DFT results

Formula	Space group	System	Functional	Mean atomic volume [Å³ per atom]
Ru₄IrNi₃	Fmm2	-3% biaxial strain in the (010) plane	DFT-r2SCAN	12.2